| Formula | Space group | System | Functional | Peak thermoelectric power factor for electron doping [μW/(cm K²)] |
|---|---|---|---|---|
| MgZnS₂ | P-4m2 | - | a model fitted to full electron-phonon transport (PBEsol, on bands fitted to HSE06's) | 3.7 |
| KZnP | P6₃/mmc | - | a model fitted to full electron-phonon transport (PBEsol, on bands fitted to HSE06's) | 6 |
| LaZnPO | P4/nmm | - | a model fitted to full electron-phonon transport (PBEsol, on bands fitted to HSE06's) | 3.7 |
| ZnBeO2 | Pna21 | carriers: electrons | a model fitted to full electron-phonon transport (PBEsol, on bands fitted to HSE06's) | 5 |
| Zn₂Al₂S₅ | P2₁ | - | a model fitted to full electron-phonon transport (PBEsol, on bands fitted to HSE06's) | 4.1 |
| Cd4TeSe3 | P-43m | carriers: electrons | a model fitted to full electron-phonon transport (PBEsol, on bands fitted to HSE06's) | 7.2 |